Calculations on MoVS2Se2 (space group P3m1) with r²SCAN yield a density of electronic states g(E) within roughly 0.4 eV on either side of the Fermi level of 0.210 states/eV per atom, a degree of spin polarisation around EF of -30.58 % and a highest spin magnetic moment among all atomic sites of 0.981 μ_B.

Calculations on Rh2 Sn1 (space group Pnma) (+2% strain applied along the [010] axis) with GGA-PBE yield a density of electronic states g(E) within roughly 0.4 eV on either side of the Fermi level of 0.800 states/eV per atom, an E(ε) − E(0) of 1.952 meV per atom and an axial stress under uniaxial loading (tensile positive) of 2.260 GPa.

Calculations on beta-copper(II) selenide (+0.75% strain applied along the [001] axis) with MS2 yield a density of electronic states g(E) within roughly 0.4 eV on either side of the Fermi level of 0.355 states/eV per atom.

With r²SCAN, we obtain for ordered W₀.₅Mo₀.₅Si₂ (space group I4₁/amd) a density of electronic states g(E) within roughly 0.4 eV on either side of the Fermi level of 0.095 states/eV per atom.